Calculated properties

Ba6BiAs2P (P21/c, no. 14)
functional: r²SCAN+rVV10
4s-projected electron count per As site in the occupied bands: 1.8
normalized first moment of the occupied As 4s projected density of states about the VBM: -8.69 eV
4p-projected electron count per As site in the occupied bands: 4.9
normalized first moment of the occupied As 4p projected density of states about the VBM: -0.71 eV
3p-projected electron count per P site in the occupied bands: 5.0
normalized first moment of the occupied P 3p projected density of states about the VBM: -0.95 eV

KGaPu2Cl8 (P2/m, no. 10)
functional: r²SCAN+U
3p-projected electron count per K site in the occupied bands: 6.0
normalized first moment of the occupied K 3p projected density of states about the VBM: -12.35 eV
4s-projected electron count per Ga site in the occupied bands: 1.9
normalized first moment of the occupied Ga 4s projected density of states about the VBM: -2.58 eV
4p-projected electron count per Ga site in the occupied bands: 0.7
6d-projected electron count per Pu site in the occupied bands: 1.7

RbCuInBr6 (P1, no. 1)
functional: r²SCAN+U+rVV10
4p-projected electron count per Rb site in the occupied bands: 6.0
normalized first moment of the occupied Rb 4p projected density of states about the VBM: -9.41 eV
3d-projected electron count per Cu site in the occupied bands: 9.5
normalized first moment of the occupied Cu 3d projected density of states about the VBM: -3.29 eV
5s-projected electron count per In site in the occupied bands: 0.9
normalized first moment of the occupied In 5s projected density of states about the VBM: -5.85 eV

C16H15AgClN3 (P-1)
functional: r²SCAN+rVV10
1s-projected electron count per H site in the occupied bands: 0.7
normalized first moment of the occupied H 1s projected density of states about the VBM: -5.97 eV
3p-projected electron count per Cl site in the occupied bands: 5.7
normalized first moment of the occupied Cl 3p projected density of states about the VBM: -1.73 eV

Mg11Ni4Ga9 (Cmmm, no. 65)
functional: DFT-r2SCAN
3d-projected electron count per Ni site in the occupied bands: 9.0
DOS-weighted average of E − EF over occupied Ni 3d states: -1.94 eV
4s-projected electron count per Ga site in the occupied bands: 1.5
DOS-weighted average of E − EF over occupied Ga 4s states: -6.24 eV
4p-projected electron count per Ga site in the occupied bands: 2.8
DOS-weighted average of E − EF over occupied Ga 4p states: -3.00 eV

hexagonal TmH3 (P-3c1, no. 165)
functional: DFT-r2SCAN
5d-projected electron count per Tm site in the occupied bands: 2.0
DOS-weighted average of E − EF over occupied Tm 5d states: -4.03 eV
1s-projected electron count per H site in the occupied bands: 1.2
DOS-weighted average of E − EF over occupied H 1s states: -4.37 eV

TlCoHfS3 (P21/m, no. 11)
functional: DFT-r2SCAN
6s-projected electron count per Tl site in the occupied bands: 1.9
normalized first moment of the occupied Tl 6s projected density of states about the VBM: -5.31 eV
6p-projected electron count per Tl site in the occupied bands: 0.9
3d-projected electron count per Co site in the occupied bands: 7.7
normalized first moment of the occupied Co 3d projected density of states about the VBM: -2.25 eV
5d-projected electron count per Hf site in the occupied bands: 2.8

MnPd6Au3 (Pbam, no. 55)
functional: DFT-r2SCAN
3d-projected electron count per Mn site in the occupied bands: 5.4
DOS-weighted average of E − EF over occupied Mn 3d states: -3.23 eV
4d-projected electron count per Pd site in the occupied bands: 9.4
DOS-weighted average of E − EF over occupied Pd 4d states: -2.22 eV
5d-projected electron count per Au site in the occupied bands: 9.7
DOS-weighted average of E − EF over occupied Au 5d states: -4.17 eV

TlNpSnSe3 (P21/m, no. 11)
functional: r²SCAN+rVV10
5s-projected electron count per Sn site in the occupied bands: 1.6
normalized first moment of the occupied Sn 5s projected density of states about the VBM: -6.88 eV
5p-projected electron count per Sn site in the occupied bands: 2.0
4p-projected electron count per Se site in the occupied bands: 4.5
normalized first moment of the occupied Se 4p projected density of states about the VBM: -3.09 eV

BiCu2RuO6 (C2/c, no. 15)
functional: r²SCAN+U
6s-projected electron count per Bi site in the occupied bands: 1.6
normalized first moment of the occupied Bi 6s projected density of states about the VBM: -9.25 eV
6p-projected electron count per Bi site in the occupied bands: 1.5
normalized first moment of the occupied Bi 6p projected density of states about the VBM: -4.00 eV
3d-projected electron count per Cu site in the occupied bands: 9.2
normalized first moment of the occupied Cu 3d projected density of states about the VBM: -3.86 eV

Cu5Te6 (C2/m, no. 12)
functional: DFT-r2SCAN
3d-projected electron count per Cu site in the occupied bands: 9.7
DOS-weighted average of E − EF over occupied Cu 3d states: -3.12 eV
5s-projected electron count per Te site in the occupied bands: 1.9
DOS-weighted average of E − EF over occupied Te 5s states: -11.52 eV
5p-projected electron count per Te site in the occupied bands: 4.4
DOS-weighted average of E − EF over occupied Te 5p states: -3.19 eV

In5Ga2 (P4/mbm, no. 127)
functional: DFT-r2SCAN
5s-projected electron count per In site in the occupied bands: 1.2
DOS-weighted average of E − EF over occupied In 5s states: -4.67 eV
5p-projected electron count per In site in the occupied bands: 1.7
DOS-weighted average of E − EF over occupied In 5p states: -3.56 eV
4s-projected electron count per Ga site in the occupied bands: 1.4
DOS-weighted average of E − EF over occupied Ga 4s states: -4.99 eV

Sc2Pt2SbAs (Pm, no. 6)
functional: DFT-r2SCAN
5p-projected electron count per Sb site in the occupied bands: 3.7
normalized first moment of the occupied Sb 5p projected density of states about the VBM: -3.92 eV
4s-projected electron count per As site in the occupied bands: 1.7
normalized first moment of the occupied As 4s projected density of states about the VBM: -11.83 eV
4p-projected electron count per As site in the occupied bands: 3.9
normalized first moment of the occupied As 4p projected density of states about the VBM: -3.93 eV

Ca2PbPtO6 (P21/c, no. 14)
functional: DFT-r2SCAN
6s-projected electron count per Pb site in the occupied bands: 1.0
normalized first moment of the occupied Pb 6s projected density of states about the VBM: -7.92 eV
6p-projected electron count per Pb site in the occupied bands: 0.9
normalized first moment of the occupied Pb 6p projected density of states about the VBM: -4.56 eV
5d-projected electron count per Pt site in the occupied bands: 7.6
normalized first moment of the occupied Pt 5d projected density of states about the VBM: -3.74 eV

TiSnSe4 (C2/m, no. 12)
functional: r²SCAN+rVV10
3d-projected electron count per Ti site in the occupied bands: 2.6
DOS-weighted average of E − EF over occupied Ti 3d states: -2.40 eV
5s-projected electron count per Sn site in the occupied bands: 1.3
DOS-weighted average of E − EF over occupied Sn 5s states: -7.80 eV
5p-projected electron count per Sn site in the occupied bands: 2.1
4p-projected electron count per Se site in the occupied bands: 4.5

Hf2ZrPt (P4/mmm, no. 123)
functional: DFT-r2SCAN
5d-projected electron count per Hf site in the occupied bands: 3.0
DOS-weighted average of E − EF over occupied Hf 5d states: -2.20 eV
4d-projected electron count per Zr site in the occupied bands: 3.2
DOS-weighted average of E − EF over occupied Zr 4d states: -1.37 eV
5d-projected electron count per Pt site in the occupied bands: 8.9
DOS-weighted average of E − EF over occupied Pt 5d states: -4.30 eV

Cs2LaNpSe4 (P-3m1, no. 164)
functional: r²SCAN+rVV10
5f-projected electron count per Np site in the occupied bands: 4.2
normalized first moment of the occupied Np 5f projected density of states about the VBM: -0.93 eV
4p-projected electron count per Se site in the occupied bands: 4.8
normalized first moment of the occupied Se 4p projected density of states about the VBM: -2.89 eV

Nb2Fe3Ge (R-3m)
functional: DFT-r2SCAN
4d-projected electron count per Nb site in the occupied bands: 4.4
DOS-weighted average of E − EF over occupied Nb 4d states: -2.19 eV
3d-projected electron count per Fe site in the occupied bands: 6.7
DOS-weighted average of E − EF over occupied Fe 3d states: -2.70 eV
4s-projected electron count per Ge site in the occupied bands: 1.3
DOS-weighted average of E − EF over occupied Ge 4s states: -9.93 eV

TlAc3O6 (Cmc21, no. 36)
functional: DFT-r2SCAN
5f-projected electron count per Ac site in the occupied bands: 0.4
normalized first moment of the occupied Ac 5f projected density of states about the VBM: -1.23 eV
2p-projected electron count per O site in the occupied bands: 4.8
normalized first moment of the occupied O 2p projected density of states about the VBM: -1.22 eV

BaYZn3CoO7 (Cmc21, no. 36)
functional: r²SCAN+U
3d-projected electron count per Co site in the occupied bands: 6.8
normalized first moment of the occupied Co 3d projected density of states about the VBM: -4.59 eV
2p-projected electron count per O site in the occupied bands: 5.2
normalized first moment of the occupied O 2p projected density of states about the VBM: -2.56 eV

NbVGa (Imma)
functional: DFT-r2SCAN
4d-projected electron count per Nb site in the occupied bands: 4.2
DOS-weighted average of E − EF over occupied Nb 4d states: -1.79 eV
3d-projected electron count per V site in the occupied bands: 3.9
DOS-weighted average of E − EF over occupied V 3d states: -1.51 eV
4s-projected electron count per Ga site in the occupied bands: 1.0
DOS-weighted average of E − EF over occupied Ga 4s states: -7.26 eV

AlHTe (P1, no. 1)
functional: r²SCAN+rVV10
3p-projected electron count per Al site in the occupied bands: 1.9
1s-projected electron count per H site in the occupied bands: 1.0
normalized first moment of the occupied H 1s projected density of states about the VBM: -5.63 eV
5s-projected electron count per Te site in the occupied bands: 1.7
normalized first moment of the occupied Te 5s projected density of states about the VBM: -10.93 eV
5p-projected electron count per Te site in the occupied bands: 4.3

Pr2Zr2O7 (Fd-3m)
functional: DFT-r2SCAN
5d-projected electron count per Pr site in the occupied bands: 1.2
normalized first moment of the occupied Pr 5d projected density of states about the VBM: -2.34 eV
4d-projected electron count per Zr site in the occupied bands: 1.7
normalized first moment of the occupied Zr 4d projected density of states about the VBM: -2.76 eV
2p-projected electron count per O site in the occupied bands: 4.9
normalized first moment of the occupied O 2p projected density of states about the VBM: -1.71 eV

NiV2O6·4H2O (C2/c)
functional: r²SCAN+U
3d-projected electron count per Ni site in the occupied bands: 8.1
normalized first moment of the occupied Ni 3d projected density of states about the VBM: -2.10 eV
3d-projected electron count per V site in the occupied bands: 2.9
normalized first moment of the occupied V 3d projected density of states about the VBM: -3.40 eV
2p-projected electron count per O site in the occupied bands: 4.9
normalized first moment of the occupied O 2p projected density of states about the VBM: -2.93 eV

C7H15NO3 (P21, no. 4)
functional: r²SCAN+rVV10
2p-projected electron count per N site in the occupied bands: 2.4
normalized first moment of the occupied N 2p projected density of states about the VBM: -6.09 eV

NaBiCuBr5 (C2/c)
functional: r²SCAN+rVV10
6s-projected electron count per Bi site in the occupied bands: 2.0
normalized first moment of the occupied Bi 6s projected density of states about the VBM: -10.73 eV
6p-projected electron count per Bi site in the occupied bands: 2.0
3d-projected electron count per Cu site in the occupied bands: 9.8
normalized first moment of the occupied Cu 3d projected density of states about the VBM: -0.61 eV
4p-projected electron count per Br site in the occupied bands: 5.5

VCo5Ga4 (P4/mmm, no. 123)
functional: DFT-r2SCAN
4p-projected electron count per Ga site in the occupied bands: 2.4
DOS-weighted average of E − EF over occupied Ga 4p states: -4.51 eV

Nb2C (Pnma, no. 62)
functional: DFT-r2SCAN
4d-projected electron count per Nb site in the occupied bands: 4.0
DOS-weighted average of E − EF over occupied Nb 4d states: -2.55 eV
2p-projected electron count per C site in the occupied bands: 3.2
DOS-weighted average of E − EF over occupied C 2p states: -4.18 eV

Zr6ZnGa (P4/mmm, no. 123)
functional: DFT-r2SCAN
4p-projected electron count per Ga site in the occupied bands: 2.5
DOS-weighted average of E − EF over occupied Ga 4p states: -2.26 eV

Sc2MnGe2 (C2/m, no. 12)
functional: DFT-r2SCAN
3d-projected electron count per Sc site in the occupied bands: 1.9
DOS-weighted average of E − EF over occupied Sc 3d states: -1.97 eV
3d-projected electron count per Mn site in the occupied bands: 5.7
DOS-weighted average of E − EF over occupied Mn 3d states: -3.04 eV
4s-projected electron count per Ge site in the occupied bands: 1.4
DOS-weighted average of E − EF over occupied Ge 4s states: -9.27 eV

Y5Si3 (P63/mcm)
functional: DFT-r2SCAN
4d-projected electron count per Y site in the occupied bands: 2.0
DOS-weighted average of E − EF over occupied Y 4d states: -1.87 eV
3p-projected electron count per Si site in the occupied bands: 3.2
DOS-weighted average of E − EF over occupied Si 3p states: -2.10 eV

Fr2CrCl5·4H2O (C2/c, no. 15)
functional: r²SCAN+U
3d-projected electron count per Cr site in the occupied bands: 4.1
normalized first moment of the occupied Cr 3d projected density of states about the VBM: -1.89 eV
2p-projected electron count per O site in the occupied bands: 5.0
normalized first moment of the occupied O 2p projected density of states about the VBM: -4.82 eV
1s-projected electron count per H site in the occupied bands: 0.4
normalized first moment of the occupied H 1s projected density of states about the VBM: -7.13 eV